formula	symmetry	system	method	remark	result	experiment
Cs₂HfO₃	P6₃/mcm	-	HSE	-	calculated least direct gap 4.56 eV; density 7.28 g/cm³; energy above competing phases 218 meV/atom	-
pyrochlore Sm₂Ir₂O₇	-	neutral missing O atom (V(O))	r²SCAN	4f moments left out	change of the net moment by a vacancy 0.54 μB	-
Li2MgB4C4	P2/c	-	r2SCAN+rVV10	-	calculated band gap 1.28 eV	-
TiAl₂Ge	I4/mmm	(114) facet	DFT-LDA	-	work function 4.34 eV	-
calcium-ferrite-type CaGa2O4	Pnma	(011) surface	r²SCAN	-	surface energy 1.50 J/m²	-
NaBiO₃ (sodium bismuthate)	R3c	-	r2SCANh	-	calculated band gap 1.41 eV	NaBiO3 (R-3): band gap = 2.53 eV
Rb2Cu2TeS	Immm	-	r²SCAN	-	net magnetic moment 0.00 μB per atom	-
ordered Hg₀.₂₅Zn₀.₇₅S	P6₃mc	-	r2SCAN+rVV10	-	calculated band gap 1.74 eV	-
Ag₂₄OS₇Br₈	P1̄	(100) facet	r²SCAN	perhaps lowered by a distortion	surface energy 0.13 J/m²	-
Cs₂PtTe₂S	P1	-	HSE	-	calculated least direct gap 1.86 eV; calculated band gap with spin-orbit coupling 1.77 eV	-
Mo₅N₆	P6₃22	nonmagnetic calculation	r2SCAN+rVV10	-	volume 10.4 Å³ per atom	-
Ba32Ga12O	P1	-	r²SCAN	-	calculated band gap 0.00 eV	-
YInS2	C2	-	r2SCAN+rVV10	-	density 4.29 g/cm³; energy above competing phases 75 meV/atom; cohesive energy 4.90 eV/atom	-
TlCl2	I41/a	-	r2SCAN+rVV10	-	density 4.99 g/cm³; energy above competing phases 9 meV/atom; cohesive energy 2.68 eV/atom	density = 4.64 g/cm³ (scheelite type)
Sr29La2O32	I4/mmm	elements: metals	r²SCAN	-	energy of the cheapest swap of two unlike atoms 0.14 eV	-
MoB₂O₆	Pmn2₁	-	r²SCAN	-	mean surface energy of the equilibrium shape 0.34 J/m²; share of the equilibrium shape on its main form of face 50 %; flatness of the equilibrium shape 1.85; formation energy of a 5 nm particle -2.252 eV per atom	-